## monoclinic KNaMnCl6 (C2, no. 5), spins parallel
PBE0 results
net magnetic moment: 0.33 μB/atom

## rhombohedral ZnMn2TiO6 (R3, no. 146), +1.5% biaxial strain in the (0001) plane
HSE results
net magnetic moment: 0.20 μB/atom